DFT results

Ir5La2P3 (Ibam) was studied in r2SCAN, where its plasma frequency equals 2.27 eV, its rms Fermi velocity equals 2.36 ×10⁵ m/s, its resistivity times mean free path equals 25.0 ×10⁻¹⁶ Ω m², its lowest plasma frequency equals 1.82 eV, its highest plasma frequency equals 2.63 eV and its resistivity times mean free path along best axis equals 18.9 ×10⁻¹⁶ Ω m².
Within r2SCAN, In5Sc4Y (P4/mmm) is found to have a plasma frequency of 3.68 eV, a rms Fermi velocity of 4.49 ×10⁵ m/s, a resistivity times mean free path of 18.7 ×10⁻¹⁶ Ω m², a lowest plasma frequency of 3.09 eV, a highest plasma frequency of 3.94 eV and a resistivity times mean free path along best axis of 16.1 ×10⁻¹⁶ Ω m².
Au3AgBa4 (Pmm2) was studied in r2SCAN, where its plasma frequency equals 3.74 eV, its rms Fermi velocity equals 5.03 ×10⁵ m/s, its resistivity times mean free path equals 18.6 ×10⁻¹⁶ Ω m², its lowest plasma frequency equals 2.84 eV, its highest plasma frequency equals 4.51 eV and its resistivity times mean free path along best axis equals 13.0 ×10⁻¹⁶ Ω m².
Within r²SCAN+rVV10, HgBiSb (P21/m) is found to have a plasma frequency of 2.55 eV, a rms Fermi velocity of 6.63 ×10⁵ m/s, a resistivity times mean free path of 54.5 ×10⁻¹⁶ Ω m², a lowest plasma frequency of 2.42 eV, a highest plasma frequency of 2.66 eV and a resistivity times mean free path along best axis of 52.8 ×10⁻¹⁶ Ω m².
Zr2MoB2 (P4/mbm) was studied in r2SCAN, where its plasma frequency equals 4.51 eV, its rms Fermi velocity equals 4.54 ×10⁵ m/s, its resistivity times mean free path equals 11.6 ×10⁻¹⁶ Ω m², its lowest plasma frequency equals 3.86 eV, its highest plasma frequency equals 5.60 eV and its resistivity times mean free path along best axis equals 7.54 ×10⁻¹⁶ Ω m².
Within r2SCAN, CaNi4Ag (F-43m) is found to have a plasma frequency of 3.53 eV, a rms Fermi velocity of 3.11 ×10⁵ m/s, a resistivity times mean free path of 13.5 ×10⁻¹⁶ Ω m² and a spin polarisation of current of -1 %.
Within r2SCAN, La3CS2 (C2/c) is found to have a plasma frequency of 3.25 eV, a rms Fermi velocity of 5.68 ×10⁵ m/s, a resistivity times mean free path of 27.1 ×10⁻¹⁶ Ω m², a lowest plasma frequency of 2.95 eV, a highest plasma frequency of 3.48 eV and a resistivity times mean free path along best axis of 23.1 ×10⁻¹⁶ Ω m².
Al9Au2Ba3 (Immm) was studied in r2SCAN, where its plasma frequency equals 2.96 eV, its rms Fermi velocity equals 5.40 ×10⁵ m/s, its resistivity times mean free path equals 32.7 ×10⁻¹⁶ Ω m², its lowest plasma frequency equals 2.60 eV, its highest plasma frequency equals 3.25 eV and its resistivity times mean free path along best axis equals 26.9 ×10⁻¹⁶ Ω m².
In8MgLa2 (P4/mmm) was studied in r2SCAN, where its plasma frequency equals 4.83 eV, its rms Fermi velocity equals 7.26 ×10⁵ m/s, its resistivity times mean free path equals 16.6 ×10⁻¹⁶ Ω m², its lowest plasma frequency equals 4.70 eV, its highest plasma frequency equals 4.89 eV and its resistivity times mean free path along best axis equals 16.6 ×10⁻¹⁶ Ω m².
RhZr6Te2 (P-62m) was studied in r2SCAN, where its plasma frequency equals 3.18 eV, its rms Fermi velocity equals 3.70 ×10⁵ m/s, its resistivity times mean free path equals 18.8 ×10⁻¹⁶ Ω m², its lowest plasma frequency equals 1.77 eV, its highest plasma frequency equals 4.90 eV and its resistivity times mean free path along best axis equals 8.05 ×10⁻¹⁶ Ω m².
Mn3Ag4Te8 (R-3m) was studied in r²SCAN+rVV10, where its plasma frequency equals 3.35 eV, its rms Fermi velocity equals 4.69 ×10⁵ m/s, its resistivity times mean free path equals 22.0 ×10⁻¹⁶ Ω m², its lowest plasma frequency equals 3.21 eV, its highest plasma frequency equals 3.41 eV and its resistivity times mean free path along best axis equals 21.2 ×10⁻¹⁶ Ω m².
Within r2SCAN, Mn5FrSe8 (C2/m) is found to have a plasma frequency of 1.49 eV, a rms Fermi velocity of 1.94 ×10⁵ m/s, a resistivity times mean free path of 50.2 ×10⁻¹⁶ Ω m², a lowest plasma frequency of 1.18 eV, a highest plasma frequency of 1.88 eV and a resistivity times mean free path along best axis of 38.4 ×10⁻¹⁶ Ω m².